Simulation summary

Compound, Symmetry, System, Theory, Remark, Result
SbO2F, "Cc, no. 9", S(F) defect, r2SCAN with HSE06 band edges, further charges may be stable, zero phonon line (hole capture at charge -1) 2.94 eV; relaxation energy (hole capture at charge -1) 0.98 eV; mean phonon energy (hole capture at charge -1) 46 meV; lower bound on the Huang Rhys factor (hole capture at charge -1) 21.1; classical barrier to nonradiative capture (hole capture at charge -1) 0.99 eV; emission peak if radiative (hole capture at charge -1) 1.96 eV
InBr3 (indium tribromide), "R-3, no. 148", In(i) defect, r2SCAN+rVV10 with HSE06 band edges, further charges may be stable, zero phonon line (electron capture at charge +2) 1.96 eV; relaxation energy (electron capture at charge +2) 0.80 eV; emission peak if radiative (electron capture at charge +2) 1.17 eV; emission width at 300 K (electron capture at charge +2) 0.48 eV